First-principles data

Within r²SCAN+rVV10 shifted to the HSE06 gap, Ba2SnP2 in P21/c is found to have a refractive index n at 589 nm for polarisation normal to (100) of 3.08, a refractive index along the c axis at 589 nm of 4.09 and an index of refraction along b at a wavelength of 589 nm of 4.10.

Within r²SCAN shifted to the HSE06 gap, cubic BaSrCaWO6 in F-43m, cubic is found to have a direct absorption onset at α = 10 μm⁻¹ of 4.87 eV, a direct absorption coefficient at 589 nm of 0.00 per μm and a theoretical maximum power conversion efficiency of a 0.5 μm thick solar cell from direct absorption of 0.0 %.

Within r2SCAN, MgCu2-type SrAl2 in Fd-3m is found to have an average net Bader charge per Sr atom of 1.21 e and an average net Bader charge per Al atom of -0.60 e.

Within r²SCAN+rVV10, hexagonal Cs2KP in P63/mmc, hexagonal is found to have an average net Bader charge per Cs atom of 0.61 e, an average net Bader charge per K atom of 0.71 e and an average net Bader charge per P atom of -1.93 e.

Within r2SCAN, tetragonal Ti6FeRh in I4/mmm, tetragonal is found to have an interband part of Im ε(ω) at a photon energy of 0.5 eV of 67, an interband part of Im ε(ω) at a photon energy of 0.75 eV of 54, an interband part of Im ε(ω) at a photon energy of 1 eV of 34, an interband part of Im ε(ω) at a photon energy of 1.25 eV of 31, an interband part of Im ε(ω) at a photon energy of 1.5 eV of 28 and an interband part of Im ε(ω) at a photon energy of 2 eV of 26.

monoclinic Cs2Nb3F9 in C2/m, monoclinic was studied in r2SCAN, where its d_NN(Nb–F) equals 2.05 Å and its d_NN(Cs–F) equals 2.85 Å.

Within r²SCAN+rVV10, monoclinic Sc6Bi5Te in C2/m, monoclinic is found to have a volume-normalised absorption cross-section of a small spherical particle in water over 400–700 nm of 12 μm²/μm³ and a volume-normalised absorption cross-section of a small spherical particle in water over 700–1350 nm of 4.7 μm²/μm³.

Within r2SCAN, cubic ZrNi4Al in F-43m, cubic is found to have a volume-normalised absorption cross-section of a small spherical particle in water over 400–700 nm of 14 μm²/μm³ and a volume-normalised absorption cross-section of a small spherical particle in water over 700–1350 nm of 4.4 μm²/μm³.

NbSn5 in Pmma was studied in r2SCAN, where its interband part of Im ε(ω) at a photon energy of 3 eV equals 21 and its interband part of Im ε(ω) at a photon energy of 5 eV equals 7.9.

Zr3Ru2Cu in P4/mmm was studied in r2SCAN, where its volume equals 17.3 A^3/atom.

GdSbTe3 in R3m was studied in r²SCAN+rVV10, where its average net Bader charge per Gd atom equals 1.69 e, its average net Bader charge per Sb atom equals 0.63 e and its average net Bader charge per Te atom equals -0.77 e.

rhombohedral Na4DySc3Te8 in R-3m, rhombohedral was studied in r²SCAN+rVV10 shifted to the HSE06 gap, where its refractive index perpendicular to the c axis at 589 nm equals 3.75 and its refractive index along the c axis at 589 nm equals 2.90.

Ba5Ru2O10 in C2221 was studied in r2SCAN, where its V_zz(Ru) equals -1.72 ×10²¹ V/m², its Ru quadrupolar asymmetry parameter η_Q equals 0.38, its magnitude of the Ru quadrupole coupling constant equals 19.1 MHz and its maximum ruthenium nuclear quadrupole resonance (NQR) frequency equals 5.58 MHz.

Within r2SCAN, orthorhombic YSc3 in Pmmn, orthorhombic is found to have an average net Bader charge per Y atom of 0.59 e and an average net Bader charge per Sc atom of -0.11 e.

monoclinic PbBiO(AsO4) in C2/m, monoclinic was studied in r2SCAN, where its O 2p electron count per atom (filled states) equals 5.0 and its oxygen 2p band centre (filled states only, valence band top at zero) equals -2.58 eV.

Within r²SCAN+rVV10, monoclinic Zn2PtBr8 in C2/m, monoclinic is found to have a calculated direct band gap of 1.69 eV and a calculated SOC-corrected band gap of 1.50 eV.

tetragonal YInV2O8 in I-4m2, tetragonal was studied in r2SCAN, where its VB1–VB2 splitting equals 0.15 eV.

monoclinic MnP3O9 in Cc, monoclinic was studied in r²SCAN+U shifted to the HSE06 gap, where its direct absorption onset at α = 1 μm⁻¹ equals 3.51 eV, its calculated E_onset − E_g equals 0.03 eV, its direct absorption onset at α = 10 μm⁻¹ equals 3.58 eV, its direct absorption coefficient at 589 nm equals 0.00 per μm and its theoretical maximum power conversion efficiency of a 0.5 μm thick solar cell from direct absorption equals 0.8 %.

monoclinic Ba2MgIn2P4 in C2/m, monoclinic was studied in r²SCAN+rVV10, where its magnitude of the Mg quadrupole coupling constant equals 15.0 MHz, its maximum magnesium nuclear quadrupole resonance (NQR) frequency equals 4.51 MHz, its V_zz(In) equals 12.2 ×10²¹ V/m², its In quadrupolar asymmetry parameter η_Q equals 0.79, its magnitude of the In quadrupole coupling constant equals 228 MHz and its maximum indium nuclear quadrupole resonance (NQR) frequency equals 36.0 MHz.

Within r2SCAN, tetragonal BaPdCuSb2 in P4/nmm, tetragonal is found to have a color coordinate L* of 63, a CIELAB a* (+ red, − green) of 3, a b* of -9 and a chroma (C*_ab) of 9.

rhombohedral Li4SmY3Te8 in R-3m, rhombohedral was studied in r²SCAN+rVV10, where its VB1–VB2 splitting equals 0.00 eV.

Within r²SCAN+U, trigonal Sr3NiFe2O9 in P-3m1, trigonal is found to have a shear modulus G of 94.6 GPa, a Young's modulus of elasticity of 234 GPa, a Poisson ratio (ν) of 0.24, a ρ_calc of 5.69 g cm⁻³, a bulk modulus −V(∂P/∂V) of 149 GPa and an elastic anisotropy (universal index) of 0.04.

tetragonal Sr2Ir3CuSn4 in P-4m2, tetragonal was studied in r2SCAN, where its density of states at the Fermi level with spin-orbit coupling equals 0.60 per eV per atom.

monoclinic Sr2AuSi in P21/m, monoclinic was studied in r2SCAN, where its average net Bader charge per Sr atom equals 1.34 e, its average net Bader charge per Au atom equals -1.54 e and its average net Bader charge per Si atom equals -1.13 e.